Calculated properties

β-Si3N4 (space group P63/m), interstitial C, charge 0, spin 1, about Cs symmetry, nucleus: Si with 4 N at 1.73 to 1.74 Å, 5.25 Å from the atom with the most spin
functional: HSE06
remark: the isotropic part lacks core polarization
A$_{iso}$(²⁹Si): -4.12 MHz
²⁹Si dipolar hyperfine coupling T (A∥ = a$_{iso}$ + 2T): -0.32 MHz

4H-SiC, (v$_{\mathrm{Si}}$–v$_{\mathrm{C}}$) defect complex, 4H polytype, charge -1, spin 1/2, on the quasi-cubic site of C and the quasi-cubic site of Si, about Cs symmetry, nucleus: Si with 4 C at 1.80 to 1.92 Å, 4.84 Å from the atom with the most spin, mean of 2 alike
functional: PBEsol on HSE06 geometries
remark: a mean over unlike nuclei or directions; the isotropic part lacks core polarization
A$_{iso}$(²⁹Si): 3.34 MHz
²⁹Si dipolar hyperfine coupling T (A∥ = a$_{iso}$ + 2T): -0.75 MHz

diamond cubic Si (space group Fd-3m), Zn on Si's site next to interstitial Cu, charge +1, spin 1, about C3v symmetry, nucleus: Si with 4 Si at 2.35 to 2.38 Å and 1 Cu at 2.55 Å, 2.35 Å from the atom with the most spin, mean of 3 alike
functional: PBEsol on HSE06 geometries
remark: the ground state is unsure; probably depends on the cell's size; the isotropic part lacks core polarization
A$_{iso}$(²⁹Si): 2.07 MHz
²⁹Si dipolar hyperfine coupling T (A∥ = a$_{iso}$ + 2T): -0.85 MHz

α-quartz SiO$_2$, (Ga$_{\mathrm{Si}}$–C$_{\mathrm{O}}$) defect complex, charge -1, spin 1, about C1 symmetry, nucleus: Si with 3 O at 1.62 to 1.63 Å and 1 C at 1.77 Å, 1.77 Å from the atom with the most spin
functional: DD-PBE0 on HSE06 geometries
remark: the isotropic part lacks core polarization
A$_{iso}$(²⁹Si): 24.8 MHz
²⁹Si dipolar hyperfine coupling T (A∥ = a$_{iso}$ + 2T): 2.20 MHz

sinoite (Si$_2$N$_2$O), Cu$_{\mathrm{Si}}$, charge -2, spin 1/2, about C1 symmetry, nucleus: Si with 1 O at 1.63 Å and 3 N at 1.65 to 1.74 Å, 2.98 Å from the atom with the most spin
functional: PBEsol on HSE06 geometries
remark: the isotropic part lacks core polarization
A$_{iso}$(²⁹Si): 6.07 MHz
²⁹Si dipolar hyperfine coupling T (A∥ = a$_{iso}$ + 2T): 0.57 MHz

zircon-type HfSiO$_4$, (H$_{\mathrm{i}}$–H$_{\mathrm{i}}$) defect complex, charge -1, spin 1/2, about C2 symmetry, nucleus: Si with 2 H at 1.58 Å and 4 O at 1.70 to 1.74 Å, 1.58 Å from the atom with the most spin
functional: DD-PBE0 on HSE06 geometries
remark: this charge is never the stable one; the isotropic part lacks core polarization
A$_{iso}$(²⁹Si): 31.6 MHz
²⁹Si dipolar hyperfine coupling T (A∥ = a$_{iso}$ + 2T): -13.5 MHz

zinc-blende SiGe (space group F$\bar{4}$3m), (v$_{\mathrm{Si}}$–P$_{\mathrm{Si}}$) defect complex, an ordered alloy, charge 0, spin 1/2, about C1 symmetry, nucleus: Si with 4 Ge at 2.40 to 2.41 Å, 2.41 Å from the atom with the most spin
functional: PBEsol on HSE06 geometries
remark: the ground state is unsure; the isotropic part lacks core polarization
A$_{iso}$(²⁹Si): -13.3 MHz
²⁹Si dipolar hyperfine coupling T (A∥ = a$_{iso}$ + 2T): -3.62 MHz

ZrSiO4 (space group I41/amd), vacancy of Zr, charge -3, spin 1/2, about Cs symmetry, nucleus: Si with 4 O at 1.60 to 1.69 Å, 1.69 Å from the atom with the most spin
functional: r2SCAN on HSE06 geometries
remark: this charge is never the stable one; the state is in doubt; the isotropic part lacks core polarization
A$_{iso}$(²⁹Si): 33.4 MHz
²⁹Si dipolar hyperfine coupling T (A∥ = a$_{iso}$ + 2T): -0.84 MHz